Computed values

1. CdZn3O4 (P-43m), on the lattice of MgZn3O4: r²SCAN mean nearest-neighbor separation 1.952 Å, mean Cd-site bond distance (CN = 4) 2.115 Å